Crystal, Symmetry, Case, Method, Remark, Result
vacant O site near the junction of Si4O5N2 with the (001) surface of Si, -, "d = 3.4 Å from interface 2 into a-Si4O5N2, local coordination 2 × Si", HSE06 hybrid DFT, one site in one model; one charge is only metastable; this method missed its lab check; includes rebonding, "1D configuration coordinate offset ΔQ, charge states +1/0 11.1 amu^½ Å"
Si3H8 adsorbed on the hydroxylated α-Al2O3 (0001) surface (15.3 bridging OH nm⁻²), -, "molecular adsorption, coverage 0.73 nm⁻²", r²SCAN+rVV10, -, nearest nonbonded approach of adsorbate H to surface H 1.88 Å; largest change in Si–Si bond distance upon adsorption 0.010 Å
"SiO2 (amorphous, dried, strained and exposed Si, free OH: 1.4/nm²)", -, "C atom (bonded to 3 H and N; one of 4 alike) of intact adsorbed SiMe2(NMe2)2, surface coverage 0.69 nm⁻²", r²SCAN ΔSCF on r²SCAN+rVV10 geometries, "not checked against measurements; one small patch, and a learned potential made the glass; the surface is metastable, as it has a lower form", C 1s core-level binding energy minus that of C bonded to 3 H and one N in SiMe2(NMe2)2(g) 0.86 eV; initial-state shift ΔE_init(C 1s) relative to C bonded to 3 H and N in a free SiMe2(NMe2)2 molecule 1.71 eV; final-state term of the C 1s CLS vs C bonded to 3 H and N in SiMe2(NMe2)2(g) -0.85 eV
aqueous equilibrium [FeCl3(H2O)2]⁻ + Cl⁻ ⇌ [FeCl4]²⁻ + 2 H2O, -, -, LC-ωPBE-D3(BJ)/SMD//B3LYP-D4 with no outer waters, the same calculation in ωB97M-V/SMD missed its lab check; the method's mean absolute error on like measurements is 8.8 log units, lg K for complex formation at 25 °C 6.9
Br in place of one Ni atom 5.0 Å below the Ni/Si-terminated NiSi(010) surface, -, axes b < a < c, BEEF-vdW on rescaled rev-vdW-DF2 geometries, "the same calculation in rev-vdW-DF2 missed its lab check on pure metals; metastable, as a structure with a displaced host atom lies lower", "E_sub (Br from HBr(g) − ½ H2(g), Ni to FM bulk Ni) 5.70 eV"
β-Si3N4(0001) surface with 6.0 NH2 groups and 6.0 NH groups per nm², -, "etch step (*N)2(*NH)Si(OCH3) + HF(g) → (*N)2(*NH)SiF + CH3OH(g) (HF replacing OCH3), 1.50 nm² surface cell", r²SCAN+rVV10, -, zero-point energy term ΔZPE in the reaction barrier from the adsorbed state -0.03 eV; zero-point energy correction to the TS energy with respect to the isolated reactants 0.06 eV; zero-point energy correction to the adsorption energy prior to reaction 0.09 eV; ZPE contribution to the overall reaction energy (reactants and products both separated) 0.05 eV
bare Ru(0001) slab, -, "reaction Ru(tmm)(CO)3 → Ru(tmm)(CO)2* + CO* (Ru(tmm)(CO)3 = tricarbonyl(trimethylenemethane)ruthenium) at a full inhibitor layer of pivalic acid (bound by tBuCOOH → C5H9O2* + ½ H2; 3.8 per nm²), less one molecule per cell,, 1.57 nm² supercell", r²SCAN+rVV10, "not checked against measurements; the inhibitors move aside, over an unknown barrier; the top may be a constrained point on the way into the layer", "E_TS relative to the separated reactants 0.00 eV; ΔE_TS = E_TS(with inhibitor) − E_TS(without inhibitor), best site on each surface 3.93 eV"
iridium oxide (IrO2), P4_2/mnm, "vacancy-mediated Cu diffusion, replacing iridium, with an iridium-site vacancy as its partner", r2SCAN meta-GGA, this method missed its lab check; a structure wasn't relaxed in its final electronic state, extrinsic diffusion activation energy (fixed vacancy concentration) 4.64 eV
wurtzite Al0.75Sc0.25N with Mg on 8.33% of the cation sites and Zr on 8.33% of the cation sites, -, "stress-free, one quasi-random Al28Sc12Zr4Mg4N48 cell", DFT-LDA, the same calculation in r2SCAN+rVV10 missed its lab check, k_t^2 32.2 %
gaseous La(NEtMe)3, -, -, PBE0-D3(BJ), -, "permanent dipole moment 2.89 D; highest occupied molecular orbital eigenvalue, ε_HOMO -5.24 eV; calculated ΔE_HOMO-LUMO 4.15 eV; zero-point vibrational energy 855.2 kJ mol⁻¹; S° at T = 298 K 615 J/(mol K); strongest infrared absorption peak, harmonic wavenumber 2934 cm⁻¹"
wurtzite Al0.83Sc0.17N with Ga on 16.7% of the cation sites, -, "stress-free, one quasi-random Al32Sc8Ga8N48 cell, lowest unconstrained path found for polarization reversal in 48 formula units", r²SCAN+rVV10, -, volume per cation site at the transition state 22.54 Å^3; c/a ratio at the transition state 1.580; calculated bandgap energy (at the transition state) 3.50 eV
amorphous oxide of In and Ga in the atomic ratio 2:1, -, "Ga atom (bonded to 6 O; 3.44 Å from the defect) at an O vacancy (charge +2; the missing O was bonded to 2 In and 2 Ga; nearest metals Ga at 2.2 Å, In at 2.6 Å, In at 2.7 Å, Ga at 2.7 Å and Ga at 3.4 Å)", HSE06 on r²SCAN geometries, such values missed their lab check; a learned potential made the glass, ⁷¹Ga quadrupolar coupling constant C_Q 19.0 MHz
anatase TiO2 supercell of 8 formula units with 2 Sb substituting for Ti and 2 N for O, -, "lowest-energy atomic arrangement found, Pmm2 after optimization at zero stress, referred to ideal anatase axes a ≤ b", DFT-LDA, not checked against measurements, unit-cell dimension a 3.746 Å; lattice parameter b 3.787 Å; lattice parameter c 9.875 Å; cell volume divided by the number of formula units 35.02 Å^3
bimolecular surface step on Al/Ni-terminated NiAl(110) that takes Ni(tmeda)Cl2* + Al(CH3)2* to Ni(tmeda)Cl* + Al(CH3)2Cl*, -, tmeda: tetramethylethylenediamine, RPBE//rev-vdW-DF2, this method puts whole depositions too far uphill, Δ_rE for separately adsorbed species -0.81 eV
"2×1-reconstructed Si(001), otherwise H-terminated", -, "reaction GeH3* → GeH* + H2(g) (elimination from an adsorbed fragment; the group's H leaves with one of its own H atoms) at the two atoms of one dimer (Si-GeH3 and Si-H), 2.36 nm² surface cell", rev-vdW-DF2//r²SCAN+rVV10, not checked against measurements; the surface rearranged as it relaxed, "energy change of reaction, final state = separated products 1.21 eV; surface reaction energy excluding product desorption 1.17 eV; desorption energy of the gaseous product 0.04 eV"
4H-SiC, P63mc, "P on Si's site, 4H polytype, quasi-cubic (k) Si site, charge +1, no free-carrier scattering, 1e20 defects/cm³", HSE06 (partly with r²SCAN force constants) + T-matrix and Boltzmann transport, the same calculation in r2SCAN missed its lab check on dopants that give free carriers; the defect's scattering is probably a little low, ⟨τ_ph-def⁻¹⟩ at 2 THz (IFC perturbation only) 0.0037 ns⁻¹; ⟨τ_ph-def⁻¹⟩ at 3 THz (IFC perturbation only) 0.020 ns⁻¹; ⟨τ_ph-def⁻¹⟩ at 4 THz (IFC perturbation only) 0.071 ns⁻¹; ⟨τ_ph-def⁻¹⟩ at 6 THz (IFC perturbation only) 0.55 ns⁻¹; ⟨τ_ph-def⁻¹⟩ at 8 THz (IFC perturbation only) 3.6 ns⁻¹; ⟨τ_ph-def⁻¹⟩ at 12 THz (IFC perturbation only) 10 ns⁻¹
zinc blende GaN with Gd on 16.7% of the cation sites, -, "stress-free, one quasi-random Ga40Gd8N48 cell", r²SCAN+rVV10, -, mean atomic charge of Ga from Bader analysis 1.62 e; mean atomic charge of Gd from Bader analysis 1.87 e; mean atomic charge of N from Bader analysis -1.67 e
a free-standing (-111) film of 5 cation layers cut from monoclinic (P21/c) HfO2, -, with 1 × (O replaced by 2 F) on each face per 44 Å² cell, one-shot HSE06 on r²SCAN+rVV10 orbitals and geometries, not checked against measurements; the k-mesh can miss a band edge, bulk-referenced electron affinity (average of the two surfaces) 2.38 eV
H interstitial defect in amorphous InGaZnO4, -, "charge -1, with H bonded to In at 1.83 Å, Zn at 2.02 Å, In at 2.17 Å, and 2.31 Å from the nearest O", r2SCAN meta-GGA, a learned potential made the glass; this method's wavenumbers just missed their lab check, largest harmonic wavenumber of the hydrogen vibrations 1546 cm⁻¹; Bader charge of the hydrogen atom -0.48 e
amorphous InGaZnO_x (In/Ga/Zn molar ratio 5/1/3), -, "Ga atom (bonded to 4 O; 3.62 Å from the defect) at interstitial H (charge -1; as H on metal; nearest metals Zn at 1.7 Å, Zn at 1.8 Å, Zn at 1.9 Å, In at 3.3 Å and In at 3.3 Å)", HSE06 on r²SCAN geometries, such values missed their lab check; a learned potential made the glass; usually not the lowest form at this charge, ⁷¹Ga quadrupolar coupling constant C_Q -10.2 MHz
clean 2×1 Si(001) with all top-layer sites occupied by germanium, -, "reaction Si (adatom) + Ge (top layer) → Si (top layer) + Ge (adatom) (an adatom's exchange into the top layer), 2.36 nm² surface cell", transition-state theory on r²SCAN+rVV10, not checked against measurements, log10 of the rate constant in s⁻¹ at 400 °C 5.9; log10 of the rate constant in s⁻¹ at 600 °C 7.6; log10 of the rate constant in s⁻¹ at 800 °C 8.6; log10 of the rate constant in s⁻¹ at 1000 °C 9.3
gas-phase dissociation WO2(OMe) → WO2 + OCH3, -, -, r²SCAN-D4//ωB97X-D3(BJ), not checked against measurements, BDE(0 K) 4.83 eV
zinc oxide (ZnO), -, "O vacancy (VO), total spin moment of 0 μB in the +2 charge state and 1 μB in the +1 charge state", HSE06 + one-dimensional multiphonon theory, "one charge is never the lowest (negative U); other routes probably dominate; such values missed their lab check badly, and real capture can be far faster", "direct NMP hole capture cross section, 300 K, charge state +1 2.2e-23 cm²; direct NMP hole capture cross section, 450 K, charge state +1 1.3e-22 cm²; hole capture coefficient C_p at 300 K by direct multiphonon capture, initial charge state +1 1.9e-16 cm³/s; activation energy of the hole capture cross section near 300 K for charge state +1 0.13 eV"
S substituting for Si at the coincidence interface of C54 TiSi2(001) with Ti-terminated TiN(111), -, "1 solute per 1.38 nm², 7:19 surface-cell coincidence, twist 4.2°, TiN strain -3.1% and -3.6%, axes set so that a < b < c", RPBE, "not checked against measurements; an idealized interface, with no sites tried inside the TiN; the host has moments that may be an artifact; the interface was relaxed in a higher electronic state", solute segregation energy to the energetically preferred site from a substitutional site in bulk TiSi2 (negative if bound) -1.19 eV